Calculated properties

r²SCAN run on amorphous In-Ga-Zn oxide (In:Ga:Zn = 2:3:1), 102 O atoms, defect-free, quenched sample 4 (remark: not checked against measurements; a learned potential made the glass) finished: SD over atoms of the O 1s chemical shift (initial state) = 0.35 eV, min. O 1s ΔE_B (initial state, vs. mean) = -0.91 eV, largest upward shift of the O 1s core-level binding energy from its site-averaged value (initial-state model) = 1.05 eV